compound & case & method & remark & result \\
\hline
the reaction SiHF* → SiH* + F* on Ru/Si-terminated CsCl-type RuSi(110) & - & optB88-vdW//rev-vdW-DF2 & not checked against measurements & reaction energy (each species adsorbed separately) 0.68 eV \\
the reaction Co(tmeda)* → Co* + tmeda* on Co/Si-terminated CoSi(100) & tmeda: tetramethylethylenediamine & rev-vdW-DF2 & this method puts whole depositions too far uphill & reaction energy (each species adsorbed separately) 0.33 eV \\
elementary step Si$_{2}$H$_{6}$* + * → SiH$_{3}$SiH$_{2}$* + H* on Mo(111) & - & r2SCAN+rVV10//rev-vdW-DF2 & not checked against measurements & reaction energy (each species adsorbed separately) -1.79 eV \\
reaction Ru(tmm)(CO)3* + O* → Ru(tmm)(CO)2* + CO2* on Ru(10-15) & tmm: trimethylenemethane & RPBE//rev-vdW-DF2 & this method puts whole depositions too far uphill & reaction energy (each species adsorbed separately) 0.26 eV \\
amorphous SiO2 with 4.1 OH per nm² & reaction Mo(CO)6 → Mo(CO)5* + CO at a full inhibitor layer of butyltrihydroxysilane (bound by Si(nBu)(OH)3 + H* → SiC4H11O2* + H2O; 2.8 per nm²), less one molecule per cell,, 1.45 nm² cell & optB88-vdW//r2SCAN+rVV10 & not checked against measurements; one patch of a glass that a learned potential made; the separated products may be too high; the slab has a lower form & reaction energy (from the separated reactants to the separated products) 0.29 eV \\
elementary step CH$_{3}$CH$_{2}$C* + * → CH$_{3}$CHC* + H* on Ir(111) & - & rev-vdW-DF2 & not checked against measurements & reaction energy (each species adsorbed separately) 0.07 eV \\
Si(100)-(2×1), with one H on each dimer atom & etch step (*Si)2SiF2 + F(g) → (*Si)SiF3 + *Si• (F• breaking the Si-Si back bond; once the site has reacted with 1 HF), 1.18 nm² cell & HSE06-D3(BJ)//r2SCAN+rVV10 & not checked against measurements; the path was followed in a higher electronic state & reaction energy (from the separated reactants to the product) -3.80 eV \\
elementary step CH$_{3}$OH* + * → CH$_{3}$O* + H* on Rh(111) & - & RPBE//rev-vdW-DF2 & not checked against measurements & reaction energy (each species adsorbed separately) 0.04 eV \\
*Al(C$_{2}$H$_{5}$)Br$_{2}$ → *Al(C$_{2}$H$_{5}$)Br + *Br on Al$_{3}$Ta(110) (Al-terminated) & - & RPBE//rev-vdW-DF2 & this method puts whole depositions too far uphill & reaction energy (each species adsorbed separately) 0.30 eV \\
*SiHF$_{3}$ → *SiHF$_{2}$ + *F on NbSi$_{2}$(10-12) (Si-terminated) & - & RPBE//rev-vdW-DF2 & not checked against measurements & reaction energy (each species adsorbed separately) 0.16 eV \\
bare Cu(111) & reaction [C4H9O3P]H* + Hf(NEtMe)4 → [C4H9O3P]Hf(NEtMe)3* + HNEtMe (Hf(NEtMe)4 = tetrakis(ethylmethylamido)hafnium) at a full inhibitor layer of butylphosphonic acid (bound by BuPO3H2 → PC4H10O3* + ½ H2; 5.4 per nm²), less one molecule per cell,, 1.48 nm² cell & r2SCAN+rVV10 & not checked against measurements; a chelated product may be lower; a product has no bond to the surface, and might desorb; the reference layer relaxed to a lower form; the separated products may be too high & reaction energy (from the separated reactants to the separated products) 0.75 eV \\
CH$_{2}$-bridged OSG (SiCOH) with CH$_{2}$ at 25% of the bridging sites (modeled as Si$_{32}$C$_{16}$O$_{48}$H$_{32}$) & reaction Si-C + HCl → Si-Cl + H-C of one molecule with one Si-C bond, lowest among the bonds of this kind examined & r2SCAN on r2SCAN+rVV10 geometries & the same calculation in r2SCAN+rVV10 missed its lab check on reaction energies; the glass is a bond-switching model & reaction energy (from the free gas and the empty glass, negative if favourable) -0.85 eV \\